Computed values

Ca2Rh3Zn (space group R-3m), neutral calcium vacancy defect (Vac_Ca), 24-atom cell
functional: r2SCAN
mean outward NN displacement Δr around the defect: -0.039 Å
maximum change in position of a host atom: 0.610 Å

Cu2MoSe4 (space group I-42m), sheet, 2 layers
functional: optPBE-vdW
computed electronic band gap: 0.9 eV

AlGa5Si6P6 (space group Cm)
functional: HSE06
mass per unit volume: 3.314 g/cm3
average nearest-neighbor distance ⟨d_NN⟩: 2.329 Å
length of lattice vector a: 6.667 Å
b lattice parameter: 11.55 Å
length of lattice vector c: 9.761 Å
angle β between the conventional lattice vectors a and c: 103.2 °

NbCoGe (space group F-43m), (110) surface, 6.0 Å film
functional: SevenNet-0 (machine-learned potential)
surface energy: 1.6 J m-2

Ni3Cu4 (space group I4/mmm), neutral nickel vacancy defect (Vac_Ni) (next to 4 Cu and 8 Ni), 35-atom cell
functional: r2SCAN
mean outward NN displacement Δr around the defect: -0.026 Å
maximum change in position of a host atom: 0.055 Å

Ca2RhN2 (space group I4/mmm)
functional: r2SCAN
near-Fermi-level density of states (DOS, window half-width ≈ 0.2 eV): 0.676 states/eV per atom

Cs3Rb2CuSb2 (space group R-3m)
functional: PBEsol
formation energy: -0.4 eV atom⁻¹

PbMn2Br6 (space group C2/m), sheet, 2 layers
functional: r²SCAN+rVV10
computed electronic band gap: 2.9 eV

AgIr2Cu21 (space group P2/m)
functional: r2SCAN
cell volume per atom: 12 A^3/atom

Pd6Au5Ag (space group P2/m), (001) surface plane, 13.7 Å film
functional: HSE06
computed electronic band gap: 0.0 eV

Sr2RhAuC (space group P4/mmm)
functional: GAM
near-Fermi-level density of states (DOS, window half-width ≈ 0.4 eV): 0.441 states/eV per atom

Zr2AgZn6 (space group P6/mmm)
functional: SevenNet-0 (machine-learned potential)
formation energy: -0.2 eV atom⁻¹

Zr2MoSi2 (space group P4/mbm)
functional: r²SCAN+SOC
formation energy: -0.8 eV atom⁻¹

WPd3Cu2 (space group P4/mmm), (110) surface, 7.8 Å film
functional: HSE06
remark: doubtful
near-Fermi-level density of states (DOS, window half-width ≈ 0.2 eV): 0.490 states/eV per atom

YRh3Cu2 (space group P6/mmm), neutral antisite copper on the rhodium sublattice (Cu_Rh), 36-atom cell
functional: HSE06
near-Fermi-level density of states (DOS, window half-width ≈ 0.4 eV): 0.617 states/eV per atom

TiMnTe4 (space group P-3m1), neutral manganese vacancy defect (Vac_Mn), 24-atom cell
functional: rVV10
near-Fermi-level density of states (DOS, window half-width ≈ 0.4 eV): 0.648 states/eV per atom
electron spin polarization in an energy window around E_F: 3.32 %
net magnetic moment of the simulation cell (spin only): 6.924 μ_B
highest spin magnetic moment among all atomic sites: 2.837 μ_B

Ca2PdAu (space group P4/mmm), neutral hydrogen interstitial (H_i), 32-atom cell
functional: r2SCAN
near-Fermi-level density of states (DOS, window half-width ≈ 0.4 eV): 0.447 states/eV per atom

Pd5AgZn4 (space group P4/mmm), (101) surface plane, 11.4 Å film
functional: PBEsol
work function: 4.3 eV

YPd2Si2 (space group I4/mmm), (100) surface plane, 8.2 Å film
functional: HSE06
work function: 4.3 eV

TaFeGe (space group P-62m), (10-10) surface, 16.1 Å film
functional: PBEsol
work function: 4.2 eV

BaPt2Zn2 (space group I4/mmm), (100) surface plane, 6.5 Å film
functional: HSE12s
remark: doubtful
work function: 3.5 eV

Sc2IrCu (space group Fm-3m)
functional: HISS
near-Fermi-level density of states (DOS, window half-width ≈ 0.4 eV): 0.431 states/eV per atom

Ta3Ga2N (space group P4_132), (001) surface plane, 3.5 Å film
functional: r²SCAN+rVV10
surface energy: 2.7 J m-2

MgAlGaSnAs4 (space group I-4)
functional: B1WC
computed electronic band gap: 1.6 eV

V2Pt (space group I4/mmm), (101) surface, 12.9 Å film
functional: HSE12
computed electronic band gap: 0.0 eV

SrInAlGe2 (space group P3m1), aluminum-site tin (Sn_Al), 1 in 9
functional: rev-vdW-DF2
remark: doubtful: it includes the strain energy of another functional's geometry
substitution energy: 0.5 eV

CrIr2Zn (space group P4/mmm)
functional: PBEsol
formation energy: -0.2 eV atom⁻¹

AlB7N4P4 (space group Cm)
functional: r²SCAN+D3(BJ)
length of lattice vector a: 26.66 Å
b lattice parameter: 2.611 Å
length of lattice vector c: 5.034 Å
mass per unit volume: 2.693 g/cm3
average nearest-neighbor distance ⟨d_NN⟩: 1.617 Å
angle β between the conventional lattice vectors a and c: 95.88 °

MnAl6Si2 (space group P-62m), (10-10) surface, 17.7 Å film
functional: r2SCAN
work function: 3.7 eV

Hg3ZnSe2Te2 (space group Pm), tellurium-site iodine (I_Te) (next to 4 Hg), 1 in 8
functional: r2SCAN
length of lattice vector a: 7.717 Å
b lattice parameter: 4.406 Å
length of lattice vector c: 7.738 Å
average distance from the dopant site to its 4 nearest neighbors: 3.074 Å
volumetric strain based on volume per atom: 1.010 %

ZrTiAg (space group I4mm), (100) surface plane, 9.3 Å film
functional: r2SCAN
average nearest-neighbor distance ⟨d_NN⟩: 2.830 Å
film thickness measured between the outermost atomic centers: 8.033 Å
minimum atomic pair distance r_min: 2.749 Å

CoPtNi6 (space group P-6m2), neutral hydrogen interstitial (H_i), 24-atom cell
functional: vdW-DF-cx
near-Fermi-level density of states (DOS, window half-width ≈ 0.4 eV): 1.464 states/eV per atom
electron spin polarization in an energy window around E_F: -64.28 %
net magnetic moment of the simulation cell (spin only): 17.35 μ_B
highest spin magnetic moment among all atomic sites: 1.792 μ_B